{"compound": "OH-terminated m-HfO2(001) (7.6 bridging OH nm⁻²)", "system": "Hf atom (bonded to 4 Cl, and to 3 O of the surface) of intact adsorbed HfCl4, surface concentration Γ = 0.95 nm⁻²", "method": "HSE06 ΔSCF on r2SCAN+rVV10 geometries", "remark": "its lab check passed, but had no case like this; partly dissociated, with a bond stretched by over 18%; less sure for a transition metal in a compound", "hafnium 4f7/2 core-electron binding energy shift (ΔCEBE) from the same level in the substrate [eV]": 0.61}